Computed values

Formula, Space group, Case, Theory, Remark, Result
orthorhombic ordered Zr0.25Ti0.75Si2, Amm2, +0.75% uniaxial strain along [100], DFT-PBEsol, "doubtful: the average over energy may be far from the value at the Fermi level itself, and can even change the other way", density of states within about 0.4 eV of the Fermi level 0.284 states/eV per atom
hexagonal ordered Ta0.5Nb0.5N, P-6, +1% uniaxial strain along [0001], DFT-r2SCAN, -, density of states within about 0.4 eV of the Fermi level 0.112 states/eV per atom
trigonal PtMnS2, P-3m1, -, DFT-PBE, not the ground state, density of states within about 0.4 eV of the Fermi level 0.598 states/eV per atom; largest spin moment on one atom 3.438 μB
orthorhombic cupric selenide, Cmcm, -, DFT-r2SCAN, -, density of states within about 0.4 eV of the Fermi level 0.347 states/eV per atom
monoclinic V2NbHfO8, C2/m, -1.2% biaxial strain in the (100) plane, DFT-PBE, -, "density of states within about 0.4 eV of the Fermi level 0.493 states/eV per atom; spin polarisation near the Fermi level 98.17 %; largest spin moment on one atom 1.411 μB; energy relative to the unstrained cell 2.536 meV/atom; mean in-plane stress, positive in tension -2.983 GPa"
NbSiC2, P3m1, +1% biaxial strain in the (0001) plane, DFT-PBE, "doubtful: the average over energy may be far from the value at the Fermi level itself, and can even change the other way", density of states within about 0.4 eV of the Fermi level 0.318 states/eV per atom
tetragonal NbZrHf2O8, I-42m, -, DFT-PBE, doubtful, density of states within about 0.4 eV of the Fermi level 0.333 states/eV per atom
rhombohedral GaPtOsMn, R3m, +4.5% uniaxial strain along [0001], DFT-PBE, -, "density of states within about 0.4 eV of the Fermi level 0.603 states/eV per atom; largest spin moment on one atom 3.463 μB; energy relative to the unstrained cell 21.92 meV/atom; uniaxial stress, positive in tension 10.33 GPa"